| crystal | symmetry | system | method | largest shift of a host atom [Å] |
|---|---|---|---|---|
| Al2CTe | R3m, rhombohedral | neutral Te(i) center, 28-site supercell | DFT (PBEsol) | 1.847 |
| Hf2Ti2P3 | R3, rhombohedral | neutral P(i) center, 28-site supercell | DFT (PBE) | 0.909 |